We ran DFT-PBE on ordered Al0.5In0.5P0.5As0.5 in #8 and found that its enthalpy of mixing ΔH_mix from the Cm end members Al2PAs and In2PAs is 4.656 meV atom⁻¹.